Within hybrid DFT (HSE06), CsGeBiBr6 (P312, trigonal) is found to have a volume per atom of 42.8 A^3/atom.